Calculations on Ca₄H₆BrCl (C2/m) (-0.75% (010) biaxial strain) with PBEsol yield a lowest optical phonon at the zone centre (negative if imaginary) of 99.61 cm⁻¹, a mean electronic relative permittivity of 5.105 and a long-wavelength refractive index (mean over directions) of 2.259. Calculations on intermetallic ScPd₂In₂ (P3̄m1) with PET-OMAD-S (machine-learned potential) (remark: without LO-TO splitting) yield a highest zone-center phonon frequency of 223 cm⁻¹. Calculations on Al₂SeS (P3m1) with r2SCAN+D3(BJ) yield a lowest optical phonon at the zone centre (negative if imaginary) of 23.17 cm⁻¹. Calculations on ScHf3Zr2 (P-62m) with optB88-vdW (remark: doubtful: it includes the strain energy of another functional's geometry) yield a formation energy of -0.05 eV per atom.